{"compound": "CdHgC4N4Se3S", "space_group": "P1", "method": "GW (G₀W₀@HSE06)", "computed Eg (direct) [eV]": 4.724}